DFT results

Al (Fm-3m), in shear on (001) along [100], other stresses relaxed; RPBE; shear force per unit deformed area at 1.4% shear strain 0.45 GPa; shear force per unit deformed area at 3.5% shear strain 1.11 GPa; shear force per unit deformed area at 7% shear strain 2.21 GPa; shear force per unit deformed area at 10.5% shear strain 3.17 GPa; shear force per unit deformed area at 14% shear strain 3.85 GPa
Mo (Im-3m), constant hydrostatic P = −2 GPa, (112)[-1-11] shear, other σ_ij relaxed, stress and strain referenced to the state under P alone; RPBE; shear force per unit deformed area at 1.4% shear strain 1.70 GPa; shear force per unit deformed area at 3.5% shear strain 4.28 GPa; shear force per unit deformed area at 7% shear strain 8.19 GPa; shear force per unit deformed area at 10.5% shear strain 11.5 GPa; shear force per unit deformed area at 14% shear strain 13.7 GPa; shear force per unit deformed area at 17.5% shear strain 14.5 GPa
SiO2 (P3121), low-quartz structure, shear plane (01-11), shear direction [2-1-10], all other stresses zero; DFT-r2SCAN (remark: the indices depend on the axes' setting, which may be turned 180° about c from the usual one); shear force per unit deformed area at 21% shear strain 9.79 GPa; shear force per unit deformed area at 24.5% shear strain 12.0 GPa; shear force per unit deformed area at 28% shear strain 13.8 GPa; shear force per unit deformed area at 29.8% shear strain 14.1 GPa; shear force per unit deformed area at 31.5% shear strain 13.9 GPa; shear force per unit deformed area at 35% shear strain 13.6 GPa
GaN (P63mc), ordered alloy with In on 1 of 2 Ga sites, wurtzite structure, neutral GaInN2 cell of symmetry P3m1, In fills whole (0001) planes, in shear on (10-10) along [-12-10], other stresses relaxed; DFT-r2SCAN; shear force per unit deformed area at 1.4% shear strain 1.04 GPa; shear force per unit deformed area at 3.5% shear strain 2.60 GPa; shear force per unit deformed area at 7% shear strain 5.08 GPa; shear force per unit deformed area at 10.5% shear strain 7.31 GPa; shear force per unit deformed area at 14% shear strain 9.21 GPa; shear force per unit deformed area at 17.5% shear strain 10.8 GPa
CoSi2 (Fm-3m), fluorite-type structure, under a constant hydrostatic pressure of 4 GPa, in shear on (001) along [110], other stresses relaxed, stress and strain counted from the hydrostatic state; DFT-r2SCAN (remark: the structure may change to another form before the highest stress; past the first instability in r2SCAN); shear force per unit deformed area at 14.9% shear strain 11.8 GPa; shear force per unit deformed area at 15.8% shear strain 11.8 GPa; shear force per unit deformed area at 16.6% shear strain 12.1 GPa; shear force per unit deformed area at 17.5% shear strain 13.0 GPa; shear force per unit deformed area at 21% shear strain 17.3 GPa; shear force per unit deformed area at 24.5% shear strain 21.4 GPa
NbN (Fm-3m), in shear on (110) along [1-10], other stresses relaxed; RPBE (remark: in r2SCAN the structure is unstable, or nearly so, even before it's strained); shear force per unit deformed area at 1.4% shear strain 3.44 GPa; shear force per unit deformed area at 3.5% shear strain 8.03 GPa; shear force per unit deformed area at 7% shear strain 14.6 GPa; shear force per unit deformed area at 10.5% shear strain 19.2 GPa; shear force per unit deformed area at 14% shear strain 21.3 GPa; shear force per unit deformed area at 17.5% shear strain 21.8 GPa
GaAs (F-43m), ordered alloy formed by replacing 1 out of every 8 As atoms with Sb, cell formula Ga8As7Sb, SG F-43m, charge 0, shear plane (111), shear direction [11-2], other σ_ij = 0; DFT-r2SCAN; shear force per unit deformed area at 21% shear strain 5.17 GPa; shear force per unit deformed area at 24.5% shear strain 5.49 GPa; shear force per unit deformed area at 28% shear strain 5.69 GPa; shear force per unit deformed area at 31.5% shear strain 5.74 GPa; shear force per unit deformed area at 35% shear strain 5.73 GPa; shear force per unit deformed area at 38.5% shear strain 5.73 GPa
TiN (Fm-3m), constant hydrostatic P = −2 GPa, (110)[1-10] shear, other σ_ij relaxed, stress and strain referenced to the state under P alone; DFT-PBEsol (remark: past the first instability in r2SCAN); shear force per unit deformed area at 14% shear strain 28.2 GPa; shear force per unit deformed area at 17.5% shear strain 30.4 GPa; shear force per unit deformed area at 21% shear strain 30.6 GPa; shear force per unit deformed area at 24.5% shear strain 29.8 GPa
Si (Fd-3m), ordered alloy formed by replacing 1 out of every 8 Si atoms with Ge, cell formula Si7Ge, SG P-43m, charge 0, shear plane (111), shear direction [11-2], other σ_ij = 0; DFT-PBEsol; shear force per unit deformed area at 21% shear strain 6.15 GPa; shear force per unit deformed area at 24.5% shear strain 6.38 GPa; shear force per unit deformed area at 28% shear strain 6.45 GPa; shear force per unit deformed area at 31.5% shear strain 6.33 GPa; shear force per unit deformed area at 35% shear strain 6.15 GPa
NiAl (Pm-3m), in shear on (123) along [11-1], other stresses relaxed; RPBE; shear force per unit deformed area at 21% shear strain 9.09 GPa; shear force per unit deformed area at 24.5% shear strain 9.89 GPa; shear force per unit deformed area at 28% shear strain 10.1 GPa; shear force per unit deformed area at 29.8% shear strain 10.0 GPa; shear force per unit deformed area at 31.5% shear strain 9.55 GPa
Al2O3 (R-3c), corundum-type, under pure shear stress along [01-1-1] on (01-12); DFT-PBEsol; shear force per unit deformed area at 21% shear strain 31.7 GPa; shear force per unit deformed area at 24.5% shear strain 35.0 GPa; shear force per unit deformed area at 25.8% shear strain 35.6 GPa; shear force per unit deformed area at 28% shear strain 34.6 GPa
WC (P-6m2), WC prototype, fully relaxed shear in the (10-10)[-12-10] slip system; DFT-r2SCAN; shear force per unit deformed area at 21% shear strain 41.8 GPa; shear force per unit deformed area at 24.5% shear strain 44.3 GPa; shear force per unit deformed area at 28% shear strain 44.7 GPa; shear force per unit deformed area at 31.5% shear strain 43.5 GPa
Cu (Fm-3m), under a constant hydrostatic pressure of 4 GPa, in shear on (111) along [11-2], other stresses relaxed, stress and strain counted from the hydrostatic state; DFT-r2SCAN; shear force per unit deformed area at 15.8% shear strain 2.43 GPa; shear force per unit deformed area at 17.5% shear strain 2.31 GPa
La2O3 (P-3m1), A-type structure, in shear on (10-11) along [-12-10], other stresses relaxed; DFT-r2SCAN (remark: the indices depend on the axes' setting, which may be turned 180° about c from the usual one); shear force per unit deformed area at 21% shear strain 4.12 GPa; shear force per unit deformed area at 24.5% shear strain 4.50 GPa; shear force per unit deformed area at 28% shear strain 4.66 GPa; shear force per unit deformed area at 31.5% shear strain 4.63 GPa; shear force per unit deformed area at 35% shear strain 4.39 GPa
InP (F-43m), in shear on (111) along [-1-12], other stresses relaxed; DFT-r2SCAN; shear force per unit deformed area at 1.4% shear strain 0.39 GPa; shear force per unit deformed area at 3.5% shear strain 0.99 GPa; shear force per unit deformed area at 7% shear strain 2.08 GPa; shear force per unit deformed area at 10.5% shear strain 3.24 GPa; shear force per unit deformed area at 14% shear strain 4.45 GPa; shear force per unit deformed area at 17.5% shear strain 5.67 GPa
Ir (Fm-3m), shear plane (111), shear direction [1-10], remaining stresses zero; DFT-r2SCAN; shear force per unit deformed area at 1.4% shear strain 2.99 GPa; shear force per unit deformed area at 3.5% shear strain 7.46 GPa; shear force per unit deformed area at 7% shear strain 14.3 GPa; shear force per unit deformed area at 10.5% shear strain 19.7 GPa